{"compound": "Rb2AlH2F3", "space_group": "Cmmm", "method": "r²SCAN shifted to the HSE06 gap", "refractive index at 589 nm (along a)": 1.47, "refractive index at 589 nm (along b)": 1.46, "refractive index at 589 nm (along c)": 1.46}
{"compound": "C12H32Br2NiO4S6", "space_group": "P-1", "method": "r²SCAN+rVV10 shifted to the HSE06 gap", "refractive index at 589 nm (at 53° from c)": 1.78, "refractive index at 589 nm (at 19° from a)": 1.79, "refractive index at 589 nm (at 35° from b)": 1.79}